First-principles data

r2SCAN with HSE06 band edges predicts that the BeTe (110)/Cr₃Si interface (remark: this method failed a lab check: a barrier's change between two contacts on one III–V crystal; this method failed a lab check: a barrier's change between two nitrides or other such compounds on Si or Ge) has an n-type Schottky barrier height of 2.01 eV and a p-type Schottky barrier height of 0.396 eV.

r2SCAN+rVV10 with HSE06 band edges predicts that the Ir (111)/SnO₂ (100) (rutile type) interface has an n-type Schottky barrier height of 0.448 eV.

r2SCAN with HSE06 band edges gives the Si (110)/YSi interface (remark: this method failed a lab check: a barrier's change on adding atoms) an n-type Schottky barrier height of 0.543 eV and a p-type Schottky barrier height of 0.576 eV.

r2SCAN+rVV10 with HSE06 band edges gives P4/mbm Mo3B2(201) on F-43m AlSb(110) (remark: this method failed a lab check: a barrier's change between two metals on one substrate) an n-type Schottky barrier height of 0.960 eV and a p-type Schottky barrier height of 0.594 eV.

r2SCAN+rVV10 with HSE06 band edges gives KF (100) contacted by ZrN (100) (remark: this method failed a lab check: a barrier's change between two metals on one substrate) an n-type Schottky barrier height of 0.561 eV and a p-type Schottky barrier height of 7.84 eV.

r2SCAN+rVV10 with HSE06 band edges predicts that Li₃Sb (100) contacted by Ag (100), fit 3 (remark: this method failed a lab check: a barrier's change between two metals on one substrate) has an n-type Schottky barrier height of 0.784 eV and a p-type Schottky barrier height of 0.244 eV.

r2SCAN+rVV10 with HSE06 band edges predicts that SrSiO₃ (101̄) contacted by TiSb₂ (110) (remark: this method failed a lab check: a barrier's change between two metals on one substrate) has an n-type Schottky barrier height of 1.90 eV and a p-type Schottky barrier height of 4.56 eV.

r2SCAN+rVV10 with HSE06 band edges gives AlN (101̄0) contacted by Mo (110), fit 2 (remark: this method failed a lab check: a barrier's change between two metals on one substrate) an n-type Schottky barrier height of 2.67 eV and a p-type Schottky barrier height of 2.98 eV.

r2SCAN+rVV10 with HSE06 band edges predicts that the Pt (001)/Y₂SiO₅ (001) (X2 oxyorthosilicate type) interface has an n-type Schottky barrier height of 4.09 eV.

r2SCAN+rVV10 with HSE06 band edges predicts that ML GeS in contact with Au (111) (remark: this method failed a lab check: a barrier's change between two contacts, against spectra) has an n-type Schottky barrier height of 1.29 eV and a p-type Schottky barrier height of 1.11 eV.

r2SCAN+rVV10 with HSE06 band edges predicts that monolayer ZrSe2 on TaN(100) (remark: this method failed a lab check: a barrier's change between two contacts, against spectra) has an n-type Schottky barrier height of 0.230 eV and a p-type Schottky barrier height of 0.812 eV.

r2SCAN+rVV10 with HSE06 band edges predicts that AlTaO₄ (010) contacted by RuO₂ (100) (remark: this method failed a lab check: a barrier's change between two metals on one substrate) has an n-type Schottky barrier height of 3.06 eV and a p-type Schottky barrier height of 1.93 eV.

r2SCAN+rVV10 with HSE06 band edges gives KTaO₃ (110) contacted by Mg (0001) (remark: this method failed a lab check: a barrier's change between two metals on one substrate) an n-type Schottky barrier height of -0.241 eV and a p-type Schottky barrier height of 3.67 eV.

r2SCAN+rVV10 with HSE06 band edges gives CaSe (100) contacted by hexagonal NbN (101̄0), fit 2 (remark: this method failed a lab check: a barrier's change between two metals on one substrate) an n-type Schottky barrier height of 2.57 eV and a p-type Schottky barrier height of 0.276 eV.

r2SCAN+rVV10 with HSE06 band edges gives the Pt (111)/Ca-ended CaSnO₃ (010) (orthorhombic perovskite type) interface an n-type Schottky barrier height of 1.28 eV.

r2SCAN with HSE06 band edges predicts that the InAlP₂ (001)/Ru interface (remark: this method failed a lab check: a barrier's change between two contacts on one III–V crystal; this method failed a lab check: a barrier's change between two nitrides or other such compounds on Si or Ge) has an n-type Schottky barrier height of 1.29 eV and a p-type Schottky barrier height of 0.941 eV.